With DFT-r2SCAN, we obtain for substitutional P on the Si sublattice at the B20 CoSi(001)/Ta-terminated WC-type TaN(0001) coincidence interface (most stable site, one solute atom per 1.54 nm², matched at 8:21 surface cells, rotated by 0°, TaN strained by -0.5% and -1.5%) (remark: an idealized interface, with no sites tried inside the TaN; r2SCAN probably overstates its magnetism; the host has moments that may be an artifact; the interface was relaxed in a higher electronic state) a smallest P-Co spacing around the P solute of 2.16 Å, a smallest P-Ta spacing around the P solute of 2.37 Å, a smallest P-Si spacing around the P solute of 2.46 Å, a Bader charge on the P solute atom of -0.59 e and a Voronoi atomic volume of segregated P of 11.2 Å^3.